Calculations on a Ga atom (bonded to 4 O at 1.78 to 1.90 Å) in amorphous In-Ga oxide (In:Ga = 3:1) (defect-free, quenched sample 4) with HSE06 on r2SCAN geometries (remark: such values missed their lab check; a learned potential made the glass) yield a ⁷¹Ga quadrupole coupling constant (C_Q) of -19.2 MHz. Calculations on a Si atom (bonded to 4 Si at 2.34 to 2.35 Å; 2.6 Å from the defect's centre; 8.8 Å into the Si from the interface) at interstitial H (charge -1; 8.9 Å into the Si from the interface) in a stack of SiO2 film on the Si(001) substrate in model 3 with r2SCAN ΔSCF on HSE06 geometries (remark: atoms' shifts narrowly missed their lab check; one small model of the interface; the frozen core made Si's shifts 12% too large in test molecules) yield a Si 2p core-level shift (CLS) referenced to the same atom in the defect-free cell of -0.60 eV. With ωB97M-V//ωB97X-D3(BJ), we obtain for the gas-phase dissociative electron attachment e⁻ + FeCpH → FeH + Cp⁻ (remark: not checked against measurements; unsure, as CCSD(T) disagrees) a thermochemical threshold Eth(0 K) of 1.77 eV. Calculations on hydroxylated cubic bixbyite Y2O3(111) (initial bridging OH density 3.1 nm⁻²) at an adsorbed HF coverage of 0.5 nm⁻² (cell area 1.94 nm²) with r2SCAN+rVV10 (remark: from a provisional projection) yield a mean F-Y ICOHP for added F bonded to 3 Y of -2.09 eV and an ICOBI bond index of the F–Y bonds, averaged over added F with Y coordination number 3 of 0.23.